Simulation summary

titanium disilicide (TiSi2) (Cmcm), shear displacement by [100] across the (001) plane, slip between atomic layers separated by 1.78 Å, b > c > a by r2SCAN (remark: not checked against measurements) => unstable stacking fault energy (also relaxed sideways) 1471 mJ/m², fraction of the slip at the energy's maximum (also relaxed sideways) 0.71
gas-phase dissociative electron attachment e⁻ + As(tBu) → As⁻ + tBu by r2SCAN-D4//ωB97X-D3(BJ) (remark: not checked against measurements) => thermochemical threshold energy at 0 K 1.09 eV
clean W(110), reaction Si(nBu)(OH)3 → C4H11O3Si* + H* (by C-H scission; Si(nBu)(OH)3 = butyltrihydroxysilane), A = 1.13 nm² per cell by optB88-vdW//r2SCAN+rVV10 (remark: r2SCAN+rVV10 missed its lab check on barriers; crowded by its periodic images; the adsorbed molecule has a nearly broken bond) => activation barrier (from the adsorbed state) 0.86 eV
copper dialuminide (CuAl2) (I4/mcm), palladium incorporated on the aluminum sublattice (Pd_Al) by RPBE on r2SCAN geometries (remark: not checked against measurements) => solution energy (against bulk Pd and bulk Al) -0.53 eV
the reaction C2H5* → C2H4* + H* on Mo/N-terminated β-Mo2N(001) by r2SCAN+rVV10//rev-vdW-DF2 (remark: not checked against measurements) => reaction energy (each species adsorbed separately) -0.29 eV
gaseous Fe(dmae)2, dmae: 2-dimethylaminoethoxo by ωB97M-V//PBE0-D3(BJ) (remark: a ground state's spin is unsure) => energy of the triplet relative to the quintet 13.0 kJ/mol, energy of the broken-symmetry singlet relative to the quintet 64.7 kJ/mol
gas-phase dissociative electron attachment e⁻ + SnMeF3 → SnMeF2⁻ + F by B2GP-PLYP-D3(BJ)//ωB97X-D3(BJ) (remark: not checked against measurements) => thermochemical threshold energy at 0 K 1.96 eV
amorphous indium gallium zinc oxide with an atomic ratio of In:Ga:Zn = 5:1:6, Zn atom (bonded to 4 O; 3.36 Å from the defect) at an O vacancy (charge +2; the missing O was bonded to 2 In and 2 Zn; nearest metals Zn at 2.0 Å, Zn at 2.4 Å, In at 2.4 Å, In at 2.7 Å and Zn at 3.0 Å) by r2SCAN (remark: not checked against measurements; a learned potential made the glass; without the cell's charged background, about 0.2 eV higher per unit of positive charge; with the core hole its sign may differ) => initial-state Zn 1s binding-energy shift (relative to its element's mean in the defect-free film) 0.26 eV, initial-state Zn 1s binding-energy shift (relative to the same atom without the defect) 0.34 eV
amorphous InGaZnO4 of low density (4.75 g/cm³), Zn atom (bonded to 4 O; 3.30 Å from the defect) at an O vacancy holding one H (charge +1; as H on metal; the missing O was bonded to 2 In and 1 Ga; nearest metals Ga at 1.7 Å, In at 2.1 Å, Zn at 3.3 Å, In at 3.4 Å and In at 3.6 Å) by r2SCAN (remark: not checked against measurements; a learned potential made the glass; includes a lasting rearrangement of the glass; without the cell's charged background, about 0.2 eV higher per unit of positive charge; with the core hole its sign may differ) => initial-state Zn 1s binding-energy shift (relative to its element's mean in the defect-free film) -0.11 eV, initial-state Zn 1s binding-energy shift (relative to the same atom without the defect) 0.05 eV
abstraction reaction Pt(CH3)2(CO)2 + H → Pt(CH2)(CH3)(CO)2 + H2 in the gas phase by transition-state theory with Eckart tunneling on ωB97M-V//ωB97X-D3(BJ) (remark: not checked against measurements) => log10 of the rate constant in cm³ molecule⁻¹ s⁻¹ (100 °C, high-pressure limit) -14.7, log10 of the rate constant in cm³ molecule⁻¹ s⁻¹ (200 °C, high-pressure limit) -13.9, log10 of the rate constant in cm³ molecule⁻¹ s⁻¹ (300 °C, high-pressure limit) -13.4, log10 of the rate constant in cm³ molecule⁻¹ s⁻¹ (400 °C, high-pressure limit) -13.0
gas-phase reaction Ta(NEt)Cl3 → Ta(NEt)Cl2 + Cl by ωB97M(2)//PBE0-D3(BJ) => bond dissociation enthalpy at 298 K 475.1 kJ/mol
gas-phase reaction WBr4 → WBr3 + Br by a collision-limit estimate on ωB97M-V//PBE0-D3(BJ) (remark: not checked against measurements) => log10 of an upper bound on the high-pressure rate constant in s⁻¹ (200 °C) -15.5, log10 of an upper bound on the high-pressure rate constant in s⁻¹ (300 °C) -9.7, log10 of an upper bound on the high-pressure rate constant in s⁻¹ (400 °C) -5.7